{"compound": "α-cristobalite SiO2(101) slab with single (Q3) silanols at a coverage of 4.9 nm⁻²", "system": "N atom (in C6H19HfN4; bonded to 2 H and N, and to Si of the surface) of the adsorbed product of the step O-Hf(NEtMe)3* + N2H4 → O-Hf(NEtMe)2(NHNH2)* + HNEtMe (earlier: Hf(NEtMe)4 binds at O-H and loses NEtMe as HNEtMe), coverage 0.61 per nm²", "method": "PBEsol ΔSCF on r2SCAN+rVV10 geometries", "remark": "its lab check passed, but had no case like this; the product may have lower forms", "core-level N 1s binding energy (from the vacuum level of the adsorbate-free surface, calibrated to one measured line) [eV]": 406.55}
{"compound": "clean cubic TaN(100) in a distorted geometry", "system": "surface N atom (bonded to Ta, and to 2 Si of the adsorbate; 1.3 Å above the adsorbate-free surface's top heavy atom) beside reacted trisilylamine (split into SiH2 (on N and Ta), 3 × H (on Ta) and H4NSi2 (on N and Ta)), coverage 0.65 per nm²", "method": "r2SCAN ΔSCF on r2SCAN+rVV10 geometries", "remark": "its lab check passed, but had no case like this; the thin slab distorts; the surface is metastable, as it has a lower form; the slab is probably too thin, so it may be 0.4 eV off; other products may be lower", "core-level N 1s binding energy (from the Fermi level, calibrated to one measured line) [eV]": 396.67, "core-level N 1s binding-energy shift (relative to the substrate's own line) [eV]": -1.75, "initial-state part of the N 1s shift (relative to the substrate's own line) [eV]": -2.33, "final-state (screening) part of the N 1s shift (relative to the substrate's own line) [eV]": 0.58}
{"compound": "pristine AlN(10-10)", "system": "surface N atom (bonded to 3 Al, and to Zr of the adsorbate; level with the adsorbate-free surface's top heavy atom; one of 2 alike) beside intact adsorbed ZrCl4, coverage 1.08 per nm²", "method": "HSE06 ΔSCF on r2SCAN+rVV10 geometries", "remark": "its lab check passed, but had no case like this", "core-level N 1s binding energy (from the vacuum level of the adsorbate-free surface, calibrated to one measured line) [eV]": 401.49, "core-level N 1s binding-energy shift (relative to the substrate's own line) [eV]": 0.36}
{"compound": "a-InGaZnO4 functionalized with OH at 6.9 groups/nm²", "system": "N atom (bonded to 2 C, and to Zn of the surface) of intact adsorbed pyridine, coverage 0.86 per nm²", "method": "PBEsol ΔSCF on r2SCAN+rVV10 geometries", "remark": "its lab check passed, but had no case like this; one small patch, and a learned potential made the glass; the surface is metastable, as it has a lower form; a bond of the surface opens", "core-level N 1s binding energy (from the vacuum level of the adsorbate-free surface, calibrated to one measured line) [eV]": 404.67}